| Crystal | System | Method | Remark | Result |
|---|---|---|---|---|
| B and Y co-doped wurtzite AlN (16.7% and 16.7% of cation sites, respectively) | zero stress, one Al₃₂B₈Y₈N₄₈ special quasirandom structure (SQS) | r²SCAN+rVV10 | this method missed its lab check | square of the thickness-mode electromechanical coupling factor k_t 9.1 % |
| N vacancy near the pseudomorphic Al₀.₂₅Ga₀.₇₅N/GaN(0001) interface | in GaN, 0.9 Å from interface 2 (GaN (0001̄), N face, against Al₀.₂₅Ga₀.₇₅N), 1 Al + 3 Ga neighbours | HSE06 | one site in one model | total spin magnetic moment (q = -1) 0.00 μB; shortest distance between Ga atoms on opposite sides of the vacancy, charge state -1 2.65 Å |